DFT results

Within hybrid DFT (HSE06), L12 trititanium aluminide (Pm-3m) is found to have an electronic density of states near the Fermi level (within about 0.2 eV) of 0.635 states/eV per atom. Within DFT-PBEsol, Mg3CdPd6Si2 (R3m) is found to have a bulk modulus of 137 GPa. MgPt2Cd (I4/mmm) was studied in DFT-PBEsol, where its electronic density of states near the Fermi level (within about 0.2 eV) equals 0.268 states/eV per atom, its Fermi-surface average of v_F equals 10.14 10⁵ m/s, its Voigt–Reuss–Hill shear modulus equals 63.03 GPa, its aggregate Young's modulus Y (VRH) equals 166.5 GPa, its C11 equals 215.1 GPa and its C12 equals 116.0 GPa. BaMgZn (P4/nmm) was studied in DFT (LDA) (remark: doubtful: the average over energy may be far from the value at the Fermi level itself, and can even change the other way), where its electronic density of states near the Fermi level (within about 0.2 eV) equals 0.760 states/eV per atom. Within SCAN+rVV10, zirconium diselenide (I-42d) is found to have a mean atomic volume of 32.1 Å3/atom. AlB2-type yttrium disilicide (uniaxially strained by +1.6% along [0001]) was studied in optB88-vdW, where its lowest Γ-point phonon frequency excluding acoustic modes (imaginary reported as negative) equals 90.71 1/cm. Al2PSb (Pmc21) (-1.2% uniaxial strain along [001]) was studied in r²SCAN+D3(BJ)-ATM (remark: doubtful), where its ⟨ε_∞⟩ equals 8.978 and its zero-frequency electronic refractive index (directional average) equals 2.996. InPOS3 (P1) was studied in DFT-PBEsol, where its mean atomic volume equals 22.5 Å3/atom.